NbC, (0001) surface slab, about 9 Å thick, with Ta for the outermost Nb by PBEsol -> near-Fermi-level density of states (DOS, window half-width ≈ 0.2 eV) 0.377 states/eV per atom
NaTiO2 (R3m), Pb substituting for Ti, 1 in 7 by r2SCAN -> unit-cell parameter a 3.074 Å, lattice parameter c 16.85 Å, ⟨d⟩ from the doped site to its 6 NNs 2.418 Å, ΔV/V (per-atom volumes) 8.572 %
In4Te3 (R-3m), As(In) defect (next to 6 Te), 1 in 16 by PBEsol -> substitution energy 0.8 eV
(110)-oriented CsCl-type HgLi surface (Pm-3m), 9.2 Å film by PBEsol -> near-Fermi-level density of states (DOS, window half-width ≈ 0.2 eV) 0.374 states/eV per atom
Ag3AsO4 (P-43n) by PBEsol (remark: doubtful) -> near-Fermi-level density of states (DOS, window half-width ≈ 0.4 eV) 0.099 states/eV per atom
SnGeSi4O12 (C2) by WC -> hole conductivity effective mass (directional harmonic mean) 3.247 m_e
Ag2SrSi2 (I4/mmm) by vdW-DF-C09 -> near-Fermi-level density of states (DOS, window half-width ≈ 0.2 eV) 0.294 states/eV per atom
TlNa3Te3 (Pm-3m) by MACE-MPA-0 (machine-learned potential) -> K0 23 GPa